## orthorhombic intermetallic TiFe2Rh2Pt3 (Ibam, no. 72)
PBE results
magnetic moment: 0.85 μ_B/atom

## SrTaP2I (Ima2)
PET-OMAD-S (machine-learned potential) results
atomic volume: 26.0 Å^3/atom

## orthorhombic cadmium tin magnesium oxide CdSnMgO3 (Pmm2, no. 25)
PBEsol results
hole effective mass (harmonic mean over directions): 1.388 m₀

## HfMoS4 (P-6m2)
r²SCAN+D3(BJ) results
D_calc: 5.625 g cm⁻³
average nearest-neighbor distance ⟨d_NN⟩: 2.475 Å
lattice constant a: 3.343 Å
c-axis length: 12.28 Å
mean bond length between the Hf site and its 6 nearest neighbours: 2.504 Å

## monoclinic ordered Na0.5Li0.5Ge (C2/c, no. 15)
PET-OMat-S (machine-learned potential) results
formation energy from the elements: 0.03 eV/atom

## Nb3MoO6 (R3), +1% biaxial strain in the (0001) plane
rSCAN results
near-Fermi-level density of states (DOS, window half-width ≈ 0.2 eV): 0.669 states/eV per atom

## cubic strontium cobalt tungsten sulfide Sr2CoWS6 (Fm-3m, no. 225), at 8 GPa
MACE-MPA-0 (machine-learned potential) results
atomic volume: 19.2 Å^3/atom

## rhombohedral Sb2Te3 (R-3m, no. 166), +2% biaxial strain in the (0001) plane, other dimensions held
r²SCAN+D3(BJ) results
E(ε) − E(0): 7.435 meV per atom
direction-averaged in-plane stress σ_ip (positive for tension): 1.779 GPa

## rhombohedral intermetallic TiTa6 (R-3, no. 148), +1.5% biaxial strain in the (0001) plane
PET-OMat-S (machine-learned potential) results
E(ε) − E(0): 4.315 meV per atom
direction-averaged in-plane stress σ_ip (positive for tension): 2.585 GPa

## cubic diamond (C), -3% biaxial strain in the (001) plane, other dimensions held
PBE results
CBM effective mass: 0.40 m₀
experiment: unstrained C (diamond, Fd-3m): electron mass 0.386 m_e (single crystal, conductivity, time-resolved cyclotron resonance)

## hexagonal intermetallic TaNbMo2Co12 (P-6m2, no. 187), +1% biaxial strain in the (0001) plane
LAK results
remark: doubtful
magnetic moment: 0.49 μ_B/atom

## In2AsSb (P-4m2)
PET-OMat-S (machine-learned potential) results
remark: without LO-TO splitting
ω_max(Γ): 185 cm^-1

## orthorhombic zirconium titanium nitride Zr3Ti4N7 (Immm, no. 71)
PBE results
longest Ti bond length in the first coordination shell: 2.219 Å

## κ-AlFe3C (Pm-3m, no. 221), +0.75% uniaxial strain along [001]
PBEsol results
atomic volume: 10.3 Å^3/atom

## cubic ReO3, +2% uniaxial strain along [001], other dimensions held
PBEsol results
remark: without LO-TO splitting
ω_max(Γ): 708 cm^-1

## orthorhombic aluminum tantalum niobium oxide Al2TaNbO8 (Pnc2, no. 30)
HSE06@PBE results
theoretical lowest direct bandgap: 5.031 eV